First-principles data

Sc$_2$WB$_6$ (space group P6/mmm)
functional: r²SCAN
V/N: 9.3 Å^3/atom

C$_3$H$_7$BaN$_3$O$_3$S$_3$ (space group P2$_1$/c)
functional: r2SCAN+rVV10 shifted to the HSE06 gap
photon energy at which the direct absorption coefficient reaches 1 μm⁻¹: 3.66 eV
calculated E$_{onset}$ − E$_g$: 0.07 eV
photon energy at which the direct absorption coefficient reaches 10 μm⁻¹: 3.76 eV
direct-transition absorption coefficient α(589 nm): 0.00 per μm
maximum theoretical PV efficiency for a 0.5-micrometer-thick absorber (direct absorption only): 0.7 %

Au$_3$GeBi (space group Imma)
functional: r²SCAN
hyperbolic window width: 0.00 eV
average imaginary part of the interband relative permittivity (800–2500 nm): 38

RuCuZn$_6$ (space group Cmmm)
functional: r²SCAN
interband ε$_2$ at 0.5 eV: 64
interband ε$_2$ at 0.75 eV: 51
interband ε$_2$ at 1 eV: 38
interband ε$_2$ at 1.25 eV: 25
interband ε$_2$ at 1.5 eV: 21
interband ε$_2$ at 2 eV: 16